First-principles data

Compound; Symmetry; Method; ΔH_mix relative to AgAlSe2 (P-4m2) and AgAlTe2 (P-4m2) [meV atom⁻¹]
AgAlTeSe; I212121; LDA; 8.093